DFT results

* Mo3Ag2 (C2/m): DFT (PBEsol) cell volume per atom 15.7 Å3/atom
* B1 magnesium sulphide (001) surface, 7.8 Å film: PW91 (remark: doubtful: it includes the strain energy of another functional's geometry) surface energy γ 0.41 J/m²
* YScAlN3 (C2/m), neutral O interstitial, 36-atom cell: DFT (PBE) maximum host-atom displacement Δr_max 0.360 Å
* α-silicon nitride (P31c, trigonal), neutral interstitial oxygen atom (O(i)), 28-atom cell, N-rich: DFT-LDA (remark: doubtful: it includes the strain energy of another functional's geometry) formation enthalpy 0.65 eV
* BaAlBO3F2 (P-62c, hexagonal), lanthanum at the barium position (La(Ba)), 25% La: r2SCAN meta-GGA total magnetization of the cell 1 Bohr magnetons, maximum atom-resolved spin moment 0.594 Bohr magnetons
* MgHgTe2 (R3m), (11-20) surface, 9.2 Å film: HSE06@PBE EA 3.81 eV
* Si7C (P-43m, cubic): GFN1-xTB (tight binding) N(E) within ~0.4 eV of EF 0.299 states/eV per atom, maximum phonon frequency at Γ (simulation cell) 466.2 cm^-1, ΔH_mix from the Fd-3m end members C and Si 172.4 meV atom⁻¹
* TiMoAlC (P-3m1, trigonal): r2SCAN meta-GGA N(E) within ~0.2 eV of EF 0.287 states/eV per atom